DFT results

[MS-PBEl] Mo₂PtSe₂Te₄ (#187): calculated band-gap energy = 0.0 eV